Calculated properties

compound, case, theory, remark, result
near-interface N dangling bond back-bonded to two Si for Si3N4 on polar GaN faces, "1.8 Å into the amorphous Si3N4 from interface 2, the N face, (000-1), of GaN against Si3N4, total charge +1, reaction: among the atoms of N-H + H on an anion, a step that breaks N-H, N-Si and N-H and forms N-H, N-Si and N-H", HISS + transition-state theory with a kT/h prefactor, "one path at one site in one model; a more direct path may be much lower; more than one step, with one saddle converged; not checked against measurements", log10 of the zero-point-corrected forward rate per second (at 125 °C) -10.8; log10 of the zero-point-corrected forward rate per second (at 400 °C) -0.9; log10 of the zero-point-corrected reverse rate per second (at 125 °C) -20.8; log10 of the zero-point-corrected reverse rate per second (at 400 °C) -6.8
amorphous In-Ga oxide (In:Ga = 1:1), "Ga atom (bonded to 4 O; 4.00 Å from the defect) at an O vacancy (charge 0; the missing O was bonded to 2 In and 1 Ga; nearest metals Ga at 1.7 Å, In at 1.9 Å, In at 2.0 Å, Ga at 3.7 Å and In at 3.7 Å)", HSE06 on r²SCAN geometries, such values missed their lab check; a learned potential made the glass; the structure isn't a minimum in HSE06, quadrupole coupling C_Q of ⁷¹Ga -20.4 MHz